First-principles data

Calculations on an adlayer of NH2 on Si-terminated TiSi2(111) in the C54 phase (slab area 1.36 × 10⁻¹⁴ cm² per cell) with r2SCAN+rVV10//rev-vdW-DF2 (remark: not checked against measurements; the surface itself rearranges; lies above a mixture of thinner and denser layers in rev-vdW-DF2) yield a mean formation energy per adsorbate (7.3 per nm², against NH3(g) and H2(g)) of -0.63 eV and a mean formation energy per adsorbate (8.8 per nm², against NH3(g) and H2(g)) of -0.56 eV. Calculations on NH2-covered Mo/Si-terminated tetragonal MoSi2(110) (slab area 1.25 × 10⁻¹⁴ cm² per cell) with r2SCAN+rVV10//rev-vdW-DF2 (remark: not checked against measurements) yield a mean formation energy per adsorbate (0.8 per nm², against NH3(g) and H2(g)) of -0.91 eV, a mean formation energy per adsorbate (3.2 per nm², against NH3(g) and H2(g)) of -0.77 eV, a mean formation energy per adsorbate (5.6 per nm², against NH3(g) and H2(g)) of -0.60 eV, a mean formation energy per adsorbate (7.2 per nm², against NH3(g) and H2(g)) of -0.59 eV and a mean formation energy per adsorbate (8.8 per nm², against NH3(g) and H2(g)) of -0.55 eV. Calculations on NH adsorbed on Mo(111) (slab area 1.2 × 10⁻¹⁴ cm² per cell) with optB88-vdW//rev-vdW-DF2 yield a mean formation energy per adsorbate (0.8 per nm², against NH3(g) and H2(g)) of -0.93 eV, a mean formation energy per adsorbate (3.3 per nm², against NH3(g) and H2(g)) of -1.05 eV, a mean formation energy per adsorbate (5.8 per nm², against NH3(g) and H2(g)) of -0.94 eV and a mean formation energy per adsorbate (7.5 per nm², against NH3(g) and H2(g)) of -0.89 eV. With optB88-vdW//rev-vdW-DF2, we obtain for layer of O adatoms on the (10-15) surface of Ru (slab area 1.35 × 10⁻¹⁴ cm² per cell) (remark: the surface itself rearranges; lies above a mixture of thinner and denser layers in rev-vdW-DF2) a mean formation energy per adsorbate (20.7 per nm², against O2(g)) of -1.85 eV. Calculations on Al(CH3) adsorbed on Rh(211) (slab area 1.07 × 10⁻¹⁴ cm² per cell) with r2SCAN+rVV10//rev-vdW-DF2 (remark: not checked against measurements; the slab's lower magnetic state isn't used) yield a mean formation energy per adsorbate (0.9 per nm², against Al(s), CH4(g) and H2(g)) of -2.14 eV, a mean formation energy per adsorbate (3.7 per nm², against Al(s), CH4(g) and H2(g)) of -2.12 eV, a mean formation energy per adsorbate (5.6 per nm², against Al(s), CH4(g) and H2(g)) of -1.87 eV, a mean formation energy per adsorbate (7.5 per nm², against Al(s), CH4(g) and H2(g)) of -1.74 eV, a mean formation energy per adsorbate (8.4 per nm², against Al(s), CH4(g) and H2(g)) of -1.66 eV and a mean formation energy per adsorbate (9.4 per nm², against Al(s), CH4(g) and H2(g)) of -1.58 eV.